DFT results

With r2SCAN and r2SCAN+rVV10, we obtain for Ge4SeS3 (P-1, No. 2) a low-frequency dielectric constant of 18.4. With r2SCAN meta-GGA, we obtain for Zr3Y4O12 (P1, No. 1) (remark: signs depend on the cell's orientation) a Pockels coefficient r11 of 1.67 pm/V, a Pockels coefficient r13 of -1.26 pm/V, a Pockels coefficient r53 of 1.25 pm/V, a Pockels coefficient r12 of 1.00 pm/V, a Pockels coefficient r22 of 0.98 pm/V and a Pockels coefficient r23 of -0.90 pm/V. Calculations on Ta2GaC MAX phase (P63/mmc) (at 300 K) with r2SCAN meta-GGA yield a median phonon MFP for thermal transport of 49 nm, a κ-weighted median phonon speed of 2.2 km s⁻¹ and a median lifetime of heat-carrying phonons of 23 ps. With r2SCAN+U, we obtain for perovskite erbium chromite (at a temperature of 300 K) a median phonon MFP for thermal transport of 85 nm, a κ-weighted median phonon speed of 3.1 km s⁻¹ and a median lifetime of heat-carrying phonons of 25 ps. With HSE06 hybrid DFT, we obtain for the O 1s core level of sillenite-type TiBi12O20 a VBM-referenced binding energy (BE) of 526.77 eV. Calculations on AlBaSiH (P3m1, No. 156) with HSE06 + spin-orbit coupling yield an intrinsic carrier concentration ni at T = 600 K of 1.3e+15 per cm³ and an intrinsic carrier concentration ni at T = 900 K of 1.1e+17 per cm³. With HSE06 + spin-orbit coupling, we obtain for negative charge carriers (e⁻) in Zr7Ba2O16 (R-3, No. 148) a Seebeck coefficient at 900 K and a carrier concentration of 1e+18 cm⁻³ of -750 uV/K, a Seebeck coefficient at 900 K and a carrier concentration of 1e+19 cm⁻³ of -552 uV/K, a Seebeck coefficient at 900 K and a carrier concentration of 1e+20 cm⁻³ of -353 uV/K and a Seebeck coefficient at 900 K and a carrier concentration of 1e+21 cm⁻³ of -156 uV/K. Calculations on SnHgEu (P6_3mc, No. 186) with r2SCAN meta-GGA (remark: without LO-TO splitting) yield a highest phonon wavenumber at q = 0 (without LO–TO splitting) of 133 1/cm. Calculations on Pr3Si2O8Cl (C2/c, No. 15) (at a temperature of 600 K) with r2SCAN meta-GGA yield an a-axis phonon thermal conductivity κph of 1.1 W/(m K), a phonon thermal conductivity along b of 1.1 W/(m K) and a c-axis lattice thermal conductivity of 1.4 W/(m K). With r2SCAN+rVV10, we obtain for Ba3V2Se8 (R-3m) an energy above the ground-state hull of 14 meV per atom, a cohesive energy (E_coh) of 4.44 eV atom⁻¹ and a theoretical density of 5.00 g/cc. Calculations on AsOF (Cc, No. 9) with r2SCAN+rVV10 and r2SCAN yield an electron–LO-phonon coupling constant αe of 2.36, a polaronic binding energy of a conduction electron of 148 meV, a polaron mass for electrons of 1.6 m₀, a Fröhlich electron-phonon coupling parameter for holes of 3.72, an E_bind of the hole polaron of 225 meV and a mean LO phonon frequency ωLO of 60 meV. With r2SCAN meta-GGA, we obtain for Ir2CaGe2 (I4/mmm, No. 139) a superconducting Tc for a Coulomb pseudopotential of 0.10 of 0.00 K and a superconducting Tc for a Coulomb pseudopotential of 0.16 of 0.00 K.